Computed values

Calculations on LaRu3Si2 [No. 191] (+1% (10-10) biaxial strain) with PET-OMat-S (machine-learned potential) yield a strain energy per atom of 3.227 meV per atom and an average in-plane normal stress (+ tensile, − compressive) of 2.935 GPa.
Calculations on YLuO3 [No. 161] (uniaxial strain ∥ [11-20]: -1.5%) with DFT-PBEsol yield a strain energy per atom of 1.854 meV per atom and a uniaxial stress (tension positive) of -2.774 GPa.
Calculations on NdOBr [No. 67] (uniaxial strain ∥ [100]: +0.75%) with MACE-MPA-0 (machine-learned potential) yield a strain energy per atom of 0.378 meV per atom and a uniaxial stress (tension positive) of 0.782 GPa.
With DFT-PBE, we obtain for TlGaPAs [No. 25] (-1.5% (001) biaxial strain) a strain energy per atom of 3.198 meV per atom and an average in-plane normal stress (+ tensile, − compressive) of -1.325 GPa.
Calculations on Zn2Cd2SeTe3 [R3m] (-3.6% biaxial strain in the (0001) plane, other dimensions held) with MACE-MPA-0 (machine-learned potential) yield a strain energy per atom of 26.72 meV per atom and an average in-plane normal stress (+ tensile, − compressive) of -4.083 GPa.
With DFT-PBE, we obtain for ordered Hf0.75Zr0.25O2 [No. 121] (+2% (001) biaxial strain) a strain energy per atom of 14.84 meV per atom and an average in-plane normal stress (+ tensile, − compressive) of 10.53 GPa.
With rev-vdW-DF2, we obtain for trigonal Te (uniaxial strain ∥ [0001]: +2.4%) a strain energy per atom of 2.755 meV per atom and a uniaxial stress (tension positive) of 1.101 GPa.
With MEAM (force field), we obtain for MnCoNi2 [No. 47] (uniaxial strain ∥ [010]: +1.5%) a strain energy per atom of 1.068 meV per atom and a uniaxial stress (tension positive) of 2.046 GPa.